{"compound": "tetragonal CoNi2Cu", "space_group": "I4/mmm, No. 139", "method": "GGA-PBEsol", "formation energy [eV per atom]": 0.06}
{"compound": "rhombohedral GaAl6P4As3", "space_group": "R3m, No. 160", "system": "neutral hydrogen at an interstitial site, relative to the pure elements, supercell of 42 atoms", "method": "SevenNet-l3i5+D3(BJ) (machine-learned potential)", "formation energy [eV]": 0.51}
{"compound": "RaAgSF", "space_group": "P4/nmm", "method": "GGA-PBEsol", "formation energy [eV per atom]": -1.99}
{"compound": "hexagonal SrNi2Ge", "space_group": "P6_3/mmc, No. 194", "system": "neutral germanium-on-nickel antisite defect, 32-atom simulation cell", "method": "GGA-PBEsol", "density of states within about 0.4 eV of the Fermi level [states/eV per atom]": 0.594}
{"compound": "PtSTe", "space_group": "C2/m", "system": "neutral Pt vacancy, 36-atom cell", "method": "rVV10", "density of states within about 0.4 eV of the Fermi level [states/eV per atom]": 0.322}
{"compound": "A15 Nb3Rh", "system": "molybdenum-for-rhodium substitution, 1 out of 8", "method": "r²SCAN", "density of states within about 0.4 eV of the Fermi level [states/eV per atom]": 0.785}
{"compound": "tetragonal LaVO4", "space_group": "I4_1/a, No. 88", "system": "(001) surface, 14.8 Å slab", "method": "LDA", "electron affinity [eV]": 4.09}
{"compound": "trigonal MgHgZn2Te4", "space_group": "P3m1, No. 156", "system": "(11-20) surface, 6.6 Å slab", "method": "HSE", "mean distance to the nearest neighbour [Å]": 2.654, "distance between the film's outermost nuclei [Å]": 4.992, "shortest distance between two atoms [Å]": 2.583}
{"compound": "cubic Cs2KMoCl6", "space_group": "Fm-3m, No. 225", "method": "HSE", "formation energy [eV per atom]": -1.77}
{"compound": "monoclinic CoCu2Al4", "space_group": "Cm, No. 8", "system": "(010) surface, 4.1 Å slab", "method": "r²SCAN", "remark": "doubtful", "spin polarisation near the Fermi level [%]": -2.07}
{"compound": "orthorhombic Pb2Sn4CdHgTe8", "space_group": "Fmmm, No. 69", "method": "HSE", "remark": "doubtful: it includes the strain energy of another functional's geometry", "formation energy [eV per atom]": -0.30}
{"compound": "monoclinic Y3CoTe", "space_group": "P2_1/m, No. 11", "system": "(110) surface, 3.5 Å slab", "method": "HSE", "calculated band gap [eV]": 0.00}
{"compound": "hexagonal MnGe", "space_group": "P6/mmm, No. 191", "system": "(10-10) surface, 15.9 Å slab", "method": "optB86b-vdW", "remark": "doubtful: it includes the strain energy of another functional's geometry", "surface energy [J/m²]": 1.71}
{"compound": "Hf6PtIn2", "space_group": "P-62m", "system": "neutral Hf-on-In antisite, 27-atom cell, from the pure elements", "method": "GGA-PBEsol", "formation energy [eV]": 0.71}
{"compound": "brucite-type H2CoO2", "system": "freestanding sheet, 4-layer slab", "method": "r²SCAN+rVV10", "cleavage energy [J/m²]": 0.72}
{"compound": "cubic TiPdNiSn", "space_group": "F-43m, No. 216", "method": "PET-OMat-S (machine-learned potential)", "shear modulus (Hill average) [GPa]": 21.85, "Young's modulus (Hill average) [GPa]": 62.47, "elastic constant C11 [GPa]": 152.3, "elastic constant C12 [GPa]": 144.3, "elastic constant C44 [GPa]": 55.06, "Poisson's ratio (Hill average)": 0.429}
{"compound": "trigonal In3Ga5Se4S4", "space_group": "P3m1, No. 156", "system": "bismuth-for-selenium substitution (site 4 of 4), 1 out of 12", "method": "SCAN+rVV10", "remark": "doubtful: it includes the strain energy of another functional's geometry", "substitution energy [eV]": 2.49}
{"compound": "tetragonal SrRuRhP2", "space_group": "I-4m2, No. 119", "system": "(100) surface, 5.9 Å slab", "method": "r²SCAN", "surface energy [J/m²]": 1.54}
{"compound": "monoclinic KNbP2O8", "space_group": "C2/c, No. 15", "system": "germanium-for-phosphorus substitution, 1 out of 8", "method": "HSE", "calculated widest gap near the Fermi level [eV]": 2.816, "calculated gap between filled and empty levels [eV]": 2.816, "net spin moment of the cell [μB]": 1, "largest spin moment on one atom [μB]": 0.698}
{"compound": "orthorhombic Ca4Ta4SO13", "space_group": "Pmm2, No. 25", "system": "middle pair", "method": "vdW-DF3-opt2", "remark": "doubtful: it includes the strain energy of another functional's geometry", "interaction energy of the pair (negative for attraction) [eV]": -2.085}
{"compound": "tetragonal La4YIn5", "space_group": "P4/mmm, No. 123", "system": "(110) surface, 10.8 Å slab", "method": "GGA-PBEsol", "density of states within about 0.2 eV of the Fermi level [states/eV per atom]": 0.801}
{"compound": "monoclinic Bi3Te2Se2", "space_group": "C2/m, No. 12", "method": "r²SCAN", "bulk modulus [GPa]": 28}
{"compound": "FeSi2", "space_group": "P4/mmm", "system": "Sc substituting for Fe, 1 in 8", "method": "MACE-MPA-0 (machine-learned potential)", "substitution energy [eV]": 2.02}
{"compound": "WRh2", "space_group": "I41/amd", "system": "(001) surface, 22.9 Å film", "method": "GGA-PBEsol", "work function [eV]": 5.03}
{"compound": "LaFe5Al7", "space_group": "C2", "system": "Zn substituting for Al (next to 7 Al, 6 Fe and 1 La), 1 in 14", "method": "r²SCAN", "density of states within about 0.4 eV of the Fermi level [states/eV per atom]": 0.506, "spin polarisation near the Fermi level [%]": -23.16, "net spin moment of the cell [μB]": 21.39, "largest spin moment on one atom [μB]": 2.634}
{"compound": "orthorhombic Hf3TaC2N2", "space_group": "Cmmm, No. 65", "system": "neutral tantalum vacancy, 32-atom simulation cell", "method": "r²SCAN", "density of states within about 0.4 eV of the Fermi level [states/eV per atom]": 0.196}
{"compound": "Ge2SnSiO8", "space_group": "P-1", "method": "WC", "hole mass (harmonic mean over directions) [m_e]": 1.344}
{"compound": "monoclinic SrZn2F6", "space_group": "C2/m, No. 12", "system": "(010) surface, 6.0 Å slab", "method": "LDA", "electron affinity [eV]": 2.48}
{"compound": "InAlGaBP4", "space_group": "Pm", "method": "LDA", "energy of mixing from InAl2BP4 and InGa2BP4 in the Amm2 structure [meV/atom]": 0.046}
{"compound": "Ti3Ta2Ge3", "space_group": "P63/mcm", "system": "neutral Ti vacancy, 32-atom cell", "method": "HSE", "density of states within about 0.4 eV of the Fermi level [states/eV per atom]": 0.413}
{"compound": "orthorhombic La2ScPd4Si3", "space_group": "C222, No. 21", "system": "gallium-for-silicon substitution (5-fold site), 1 out of 9", "method": "HSE", "density of states within about 0.4 eV of the Fermi level [states/eV per atom]": 0.482}
{"compound": "orthorhombic NbRuP", "space_group": "Pnma, No. 62", "system": "(001) surface, 10.7 Å slab", "method": "r²SCAN", "surface energy [J/m²]": 2.72}